Simulation summary

CHGNet 0.3.0 (machine-learned potential) run on goethite (HFeO2) (Pnma), +1.5% biaxial strain in the (001) plane (remark: not the ground state) finished: E_strained − E_unstrained = 2.325 meV atom⁻¹, direction-averaged in-plane stress σ_ip (positive for tension) = 2.663 GPa
SevenNet-l3i5 (machine-learned potential) run on trigonal TaSiC₂ (P3m1, no. 156), +1% (101̄0) biaxial strain, out-of-plane dimension fixed finished: E_strained − E_unstrained = 3.204 meV atom⁻¹, direction-averaged in-plane stress σ_ip (positive for tension) = 4.050 GPa